Computed values

Crystal  Symmetry  System  Method  Result
In2AgNb  P4/mmm  lithium atom occupying a silver lattice site, 1 in 8  r2SCAN  lattice constant a 4.370 Å; lattice constant c 4.040 Å; mean distance from the doped site to its 12 nearest neighbours 2.999 Å; change in volume per atom -0.317 %
In2Al3N5  I-4m2  P substituting for N (site 3 of 3), 1 in 25  r2SCAN  lattice constant a 3.281 Å; lattice constant c 23.39 Å; mean distance from the doped site to its 4 nearest neighbours 2.322 Å; change in volume per atom 2.455 %
BiSnAu3In4  P3m1  -  r2SCAN  lattice constant a 4.654 Å; lattice constant c 11.93 Å
Ag2YLa  Fm-3m  platinum atom occupying a silver lattice site, 1 in 16  r2SCAN  lattice constant a 7.435 Å; mean distance from the doped site to its 8 nearest neighbours 3.107 Å; change in volume per atom -0.764 %
orthorhombic indium monosulfide  -  bismuth atom occupying an indium lattice site, 25% Bi  PBEsol  lattice constant a 4.482 Å; lattice constant b 11.19 Å; lattice constant c 3.925 Å; mean distance from the doped site to its 4 nearest neighbours 2.813 Å; change in volume per atom 4.136 %
NbOI3 (niobium oxytriiodide)  C2  bromine atom occupying an iodine lattice site (site 3 of 3), 8.33% Br  r2SCAN+rVV10  lattice constant a 14.48 Å; lattice constant b 3.927 Å; lattice constant c 12.50 Å; mean distance from the doped site to its nearest neighbour 2.458 Å; change in volume per atom -1.118 %
NiRu3Sc2  R-3m  -  r2SCAN  lattice constant a 5.085 Å; lattice constant c 12.43 Å
ZrSn2S3Se3  P3m1  As substituting for S (site 3 of 3), 1 in 12  r2SCAN+D3(BJ)  lattice constant a 3.762 Å; lattice constant c 17.98 Å; mean distance from the doped site to its 3 nearest neighbours 2.685 Å; change in volume per atom -0.428 %